Q: What does DFT (r2SCAN) give for tetragonal LaMg2In in P4/mmm, tetragonal?
A: The ε_2^inter(3 eV) is 6.7 and the ε_2^inter(5 eV) is 7.4.

Task: estimate the DFT (r2SCAN) result for tetragonal Zr5Mn4Ni in P4/mmm, tetragonal.
Answer: ε_2^inter(3 eV) 12 and ε_2^inter(5 eV) 8.4

Q: What does r2SCAN+rVV10 give for monoclinic BiCuSe3 in C2/m, monoclinic?
A: The ε_2^inter(3 eV) is 11 and the ε_2^inter(5 eV) is 6.6.

Q: What does DFT (r2SCAN) give for cubic LiLuPtPb in F-43m, cubic?
A: The ε_2^inter(0.5 eV) is 13, the ε_2^inter(0.75 eV) is 14, the ε_2^inter(1 eV) is 12, the ε_2^inter(1.25 eV) is 11, the ε_2^inter(1.5 eV) is 13 and the ε_2^inter(2 eV) is 20.

Q: What does DFT (r2SCAN) give for orthorhombic NaPd2PtSi2 in Imm2, orthorhombic?
A: The ε_2^inter(0.5 eV) is 30, the ε_2^inter(0.75 eV) is 21, the ε_2^inter(1 eV) is 27, the ε_2^inter(1.25 eV) is 37, the ε_2^inter(1.5 eV) is 27 and the ε_2^inter(2 eV) is 15.

Q: What does r2SCAN+rVV10 give for TlSe-type InGaSe2 in I4/mcm?
A: The ε_2^inter(0.5 eV) is 11, the ε_2^inter(0.75 eV) is 9.3, the ε_2^inter(1 eV) is 5.7, the ε_2^inter(1.25 eV) is 4.0, the ε_2^inter(1.5 eV) is 3.2 and the ε_2^inter(2 eV) is 2.8.

Q: What does DFT (r2SCAN) give for monoclinic YRuGa4 in P2_1/m, monoclinic?
A: The ε_2^inter(0.5 eV) is 72, the ε_2^inter(0.75 eV) is 62, the ε_2^inter(1 eV) is 42, the ε_2^inter(1.25 eV) is 38, the ε_2^inter(1.5 eV) is 30 and the ε_2^inter(2 eV) is 23.

Task: estimate the DFT (r2SCAN) result for WCr2Ga in P4/mmm.
Answer: ε_2^inter(0.5 eV) 17, ε_2^inter(0.75 eV) 20, ε_2^inter(1 eV) 21, ε_2^inter(1.25 eV) 20, ε_2^inter(1.5 eV) 22 and ε_2^inter(2 eV) 25